HSE06 on r2SCAN geometries gives an O atom (bonded to 2 Ga and 2 Zn; to 1 Ga and 2 Zn without the defect; 3.30 Å from the defect) at interstitial H (charge -1; as a hydroxyl; nearest metals Zn at 2.2 Å, Zn at 2.3 Å, Ga at 2.4 Å, Ga at 2.5 Å and Zn at 2.6 Å) in amorphous gallium zinc oxide with an atomic Ga:Zn ratio of 1:1 (remark: such values missed their lab check; a learned potential made the glass; metals trap two of the electrons; includes a lasting rearrangement of the glass) a NQCC C_Q for ¹⁷O of -1.96 MHz. r2SCAN with semicore states predicts that an O atom (bonded to 4 In at 2.05 to 2.36 Å) in amorphous In2O3 (defect-free, quenched sample 5) (remark: such values missed their lab check; a learned potential made the glass) has a NQCC C_Q for ¹⁷O of 2.61 MHz.